Simulation summary

HSE06 ΔSCF on r2SCAN geometries run on amorphous InGaO_x (In/Ga = 1/5), Ga atom (neighbours O at 1.76, 1.82, 1.85 and 1.88 Å; nearest metal Ga at 3.05 Å; 2.88 Å from the defect) at an O vacancy (charge +2; the missing O was bonded to 2 Ga; nearest metals Ga at 2.7 Å, Ga at 2.7 Å, Ga at 2.9 Å, Ga at 2.9 Å and Ga at 3.4 Å) (remark: not checked against measurements; a learned potential made the glass; includes a lasting rearrangement of the glass; without the cell's charged background, about 0.2 eV higher per unit of positive charge) finished: Ga 2p core-level shift (CLS) from the mean Ga binding energy in the pristine film = -0.46 eV
PBEsol ΔSCF on r2SCAN geometries run on zinc-blende GaP in F-43m, Mg on Ga's site next to a vacancy of Ga, charge -2, atom: Ga with 4 P at 2.35 to 2.66 Å, 3.6 Å from the defect (remark: such values missed their lab check, which had only other elements; one k-point can split like atoms by about 0.3 eV) finished: Ga 2p XPS chemical shift relative to the defect-free host = -0.24 eV